Computed values

Within r2SCANh, Cu2AlTe2I [I-4m2, no. 119] is found to have a theoretical band gap of 1.8 eV.
cesium hexachlorotantalate [R-3, no. 148] was studied in DFT (PBE), where its theoretical band gap equals 2.8 eV.